DFT results

We ran PBEsol on HSE06 geometries on a Ge-for-Al substitution neighboring a Hf-for-Al substitution in w-AlN (charge -1, spin 1/2, about Cs symmetry, nucleus: N with 3 Al at 1.88 to 1.90 Å and 1 Ge at 2.00 Å, 4.11 Å from the atom with the most spin, mean of 2 alike) and found that its ¹⁴N Fermi contact hyperfine constant is 16.2 MHz, its ¹⁴N anisotropic hyperfine constant b (A∥ = a + 2b) is 1.42 MHz, its ¹⁴N quadrupole coupling constant e²qQ/h is 1.38 MHz and its net unpaired spin inside the atomic Voronoi polyhedron is 0.032 electrons.